[PBEsol] RuCo3Y2Ge4 (P-4m2): formation energy = -0.67 eV/atom